Calculated properties

Formula; Space group; System; Theory; Result
PdTeSe; P3m1; superlattice with a 1 + 1 repeat; rVV10; calculated VBM–CBM gap 0.00 eV
Cu3Au-type PtNi3; -; -; DFT (PBEsol); mean atomic volume 11.7 Å³ per atom
SrCo2Ga; Pmmn; -; optB88-vdW; "spin polarization near EF -39.42 %; maximum local spin moment 1.212 μ_B"
Mn2FeIr2CoGa2; P-4m2; -; r²SCAN+rVV10; maximum local spin moment 3.470 μ_B